Within r²SCAN, MgNiH4 (I4/mcm) is found to have a maximum mass loss as H₂ of 4.63 %.